Calculations on VZn3 (Fm-3m) with PBEsol+SOC (remark: doubtful: differences from other cells or methods may come from unequal k-meshes, smearings or other settings) yield a max. atomic spin moment ms of 2.026 μ_B. With vdW-DF-cx, we obtain for Ca2VO3 (Immm, no. 71) (+0.8% [010] uniaxial strain) a max. atomic spin moment ms of 2.491 μ_B. With LDA, we obtain for NiZnSn2O6 (R3, no. 146) a max. atomic spin moment ms of 1.535 μ_B. With r2SCAN+SOC, we obtain for RbMoF6 (R-3, no. 148) a max. atomic spin moment ms of 0.835 μ_B and a largest absolute orbital contribution to an atom's magnetic moment of 0.005 μ_B.